crystal	symmetry	case	functional	result
cubic SnGe	F$\bar{4}$3m	-	RPBE	calculated band gap 0.00 eV
orthorhombic HfNb$_{3}$O$_{8}$	Immm	ε$_{biax}$ = -2.4% in the (001) plane	r²SCAN	atomic volume 11.5 Å³ per atom